Calculated properties

PBE0-1/3 run on monoclinic ordered Ba2CaSn0.5Ge0.5Te4 (space group C2/m, monoclinic) (remark: doubtful: it includes the strain energy of another functional's geometry) finished: formation energy referenced to the P2/m phases of Ba2CaSnTe4 and Ba2CaGeTe4 = 1.952 meV per atom